1. Zn2AuCaSi in No. 107: r2SCAN electronic density of states at the Fermi level N(EF) 0.28 per eV per atom